| Crystal | Space group | Functional | Result |
|---|---|---|---|
| Rb₂LiIrF₆ | Fm3̄m | r2SCAN | average volume per atom 14.0 Å3/atom |
| La₂SiO₄I₂ | P1̄ | r²SCAN+rVV10 shifted to the HSE06 gap | direct optical absorption onset E_onset at 1 μm⁻¹ 4.66 eV; calculated offset of the absorption onset above the band gap 0.11 eV; direct optical absorption onset E_onset at 10 μm⁻¹ 4.79 eV; optical absorption coefficient for vertical transitions at a wavelength of 589 nm 0.00 per μm; theoretical maximum power conversion efficiency of a 0.5 μm thick solar cell from direct absorption 0.0 % |